Simulation summary

Formula	Space group	System	Method	Effective mass of electrons [m_0]	observed
tetragonal SrO<sub>2</sub>	I4/mmm	-	r2SCAN	0.59	-
SiO2	C2/c	-	r2SCAN	0.54	SiO2 (amorphous): electron mass = 0.5 m_e (film, tunnelling effective mass, thermally grown thin oxide, Fowler-Nordheim tunnelling)
hexagonal RbScO<sub>2</sub>	P6<sub>3</sub>/mmc	-	LDA	0.61	-
hexagonal ordered W<sub>0.5</sub>Mo<sub>0.5</sub>SSe	P-6m2	+1% [1-100] uniaxial strain, lateral dimensions fixed	PBE	0.62	-